Simulation summary

KCN (space group Amm2, no. 38) by r²SCAN → formation energy per atom -0.34 eV atom⁻¹ [measured: KCN (Fm-3m): formation enthalpy -113 kJ/mol (298 K)]
TaI₃Br (space group C2, no. 5) by r²SCAN → clamped-ion permittivity ε∞ computed with the r2SCAN functional 6.10
MgP₄ (space group P2₁/c, no. 14) by r²SCAN → clamped-ion permittivity ε∞ computed with the r2SCAN functional 9.14
MoReB (space group Fmmm, no. 69), (131)-oriented surface by r²SCAN → vacuum work function 4.90 eV
BaGdCuTe₃ (space group Cmcm, no. 63) by r²SCAN → largest site-resolved magnetic moment 7.01 μ_B, μ_0M_s 0.00 T, energetic preference for ferromagnetism over the lowest-lying alternative ordering -1 meV per magnetic atom
KPd₃BiS₂ (space group R3̄m, no. 166) by r²SCAN → mean atomic volume 22.3 Å3/atom
LiAcZrO₄ (space group P4/nmm, no. 129) by GGA-PBEsol → total magnetic moment per atom 0.00 Bohr magnetons per atom
Rb₃MnO₄ (space group I4̄2m, no. 121) by GGA-PBE → mean atomic volume 21.7 Å3/atom
Na₂ZnTiO₄ (space group P1, no. 1) by r²SCAN → total magnetic moment per atom 0.00 Bohr magnetons per atom
BaMgSi (space group P4/nmm, no. 129) by GGA-PBE → computed band-gap energy 0.00 eV
Ca₃Ni₅Ga (space group I2₁2₁2₁, no. 24) by r²SCAN → formation energy per atom -0.23 eV atom⁻¹
LuOs3B2 (space group P6/mmm) by r²SCAN → G-modulus 137.9 GPa, Young's modulus (Y) 355 GPa
LaBiO₂Te (space group I4mm, no. 107) by r2SCAN+rVV10 → total magnetic moment per atom 0.00 Bohr magnetons per atom
TcSb (space group Pnma, no. 62) by r²SCAN → computed band-gap energy 0.00 eV
K₁₃Fe₄O₁₇ (space group P1, no. 1) by r2SCAN+U (remark: the magnetic order is undecided) → largest site-resolved magnetic moment 2.34 μ_B, μ_0M_s 0.09 T, energetic preference for ferromagnetism over the lowest-lying alternative ordering -1 meV per magnetic atom
CsCl-type LuPd (space group Pm-3m) by r²SCAN → G-modulus 39 GPa, Young's modulus (Y) 106 GPa